Computed values

compound, case, functional, remark, result
amorphous 10:1:1 indium-gallium-zinc oxide, "In atom (neighbours O at 2.07, 2.12, 2.15 and 2.16 Å; H at 1.89 Å; nearest metal In at 3.30 Å; 1.9 Å from the defect) at an O vacancy holding one H (charge -1; as H on metal; the missing O was bonded to 3 In and 1 Ga; nearest metals In at 1.8 Å, Ga at 1.9 Å, In at 2.4 Å, In at 2.8 Å and In at 3.4 Å)", r2SCAN, "such values missed their lab check, which had only other elements; a learned potential made the glass; it may ionize in a larger cell; metals trap two of the electrons, and in HSE06 such forms are almost never as stable as charge +1; the sign means little, as η is near 1", quadrupole coupling C_Q of ¹¹⁵In -231 MHz; field-gradient asymmetry η 0.94
amorphous In-Zn mixed oxide with a molar In-to-Zn ratio of 1:2, "In atom (bonded to 4 O and 1 H; to 5 O without the defect; 1.95 Å from the defect) at an O vacancy holding one H (charge +1; as H on metal; the missing O was bonded to 2 In and 2 Zn; nearest metals Zn at 1.9 Å, In at 2.1 Å, In at 2.2 Å, Zn at 2.7 Å and Zn at 3.4 Å)", LAK on r²SCAN geometries, "such values missed their lab check, which had only other elements; a learned potential made the glass; includes a lasting rearrangement of the glass", quadrupole coupling C_Q of ¹¹⁵In 248 MHz
amorphous In-Zn mixed oxide with a molar In-to-Zn ratio of 2:1, "In atom (bonded to 5 O at 2.04 to 2.22 Å), defect-free, quenched sample 7", LAK on r²SCAN geometries, "such values missed their lab check, which had only other elements; a learned potential made the glass", quadrupole coupling C_Q of ¹¹⁵In 174 MHz
amorphous In-Zn mixed oxide with a molar In-to-Zn ratio of 5:1, "In atom (bonded to 6 O at 2.07 to 2.33 Å), defect-free, quenched sample 4", LAK on r²SCAN geometries, "such values missed their lab check, which had only other elements; a learned potential made the glass", quadrupole coupling C_Q of ¹¹⁵In -176 MHz
amorphous 4:1:1 indium-gallium-zinc oxide, "In atom (bonded to 5 O; 3.10 Å from the defect) at an O vacancy with one H 4.0 Å away (charge -1; as H on metal; the missing O was bonded to 4 In; the metals nearest to the vacant site are In at 1.7 Å, In at 1.9 Å, In at 2.0 Å, Zn at 3.7 Å and Ga at 3.8 Å)", LAK on r²SCAN geometries, "such values missed their lab check, which had only other elements; a learned potential made the glass; metals trap two of the electrons, and in HSE06 such forms are almost never as stable as charge +1", quadrupole coupling C_Q of ¹¹⁵In 128 MHz
amorphous phase of InGaZnO4 (3 K/ps quench), "In atom (bonded to 6 O; 2.77 Å from the defect) at interstitial H (charge +1; as a hydroxyl; nearest metals Ga at 2.3 Å, Ga at 2.6 Å, In at 2.8 Å, Zn at 2.9 Å and In at 3.0 Å)", LAK on r²SCAN geometries, "such values missed their lab check, which had only other elements; a learned potential made the glass; includes a lasting rearrangement of the glass", quadrupole coupling C_Q of ¹¹⁵In -194 MHz
amorphous In-Ga oxide (In:Ga = 3:1), "In atom (bonded to 5 O and 1 H; to 6 O without the defect; 2.33 Å from the defect) at an O vacancy holding one H (charge +1; as H on metal; the missing O was bonded to 2 In and 2 Ga; nearest metals Ga at 1.9 Å, In at 2.3 Å, Ga at 2.4 Å, In at 2.5 Å and Ga at 3.4 Å)", r2SCAN, "such values missed their lab check, which had only other elements; a learned potential made the glass; the structure isn't a minimum in HSE06; includes a lasting rearrangement of the glass", quadrupole coupling C_Q of ¹¹⁵In -299 MHz; field-gradient asymmetry η 0.41
amorphous In-Ga mixed oxide with a molar In-to-Ga ratio of 2:1, "In atom (bonded to 5 O at 2.08 to 2.22 Å), defect-free, quenched sample 7", LAK on r²SCAN geometries, "such values missed their lab check, which had only other elements; a learned potential made the glass", quadrupole coupling C_Q of ¹¹⁵In 79 MHz